Computed values

W2SeTe3 in Pm, bismuth substituting for tellurium (site 1 of 6), 1 in 12 | PBE+D3(BJ) | density of states N(E) averaged over approximately EF ± 0.4 eV: 0.330 states/eV per atom